DFT results

[revTPSS] LiVN2 (I-42d): volume = 11.2 Å³ per atom
[r2SCAN+D3(BJ)] GaSnSe3 (P-31m), +0.75% biaxial strain in the (0001) plane: volume = 26.1 Å³ per atom
[GFN1-xTB (tight binding)] B4N2PAs (P3m1), at 6 GPa: volume = 9.1 Å³ per atom
[SCAN] NbPtGa (F-43m): volume = 17.8 Å³ per atom